Calculated properties

Formula; Space group; Case; Theory; Remark; Formation energy [eV]
BaAu2SiSe4; I222; neutral Se vacancy, 32-atom cell, from the pure elements; WC; doubtful: it includes the strain energy of another functional's geometry; 1.5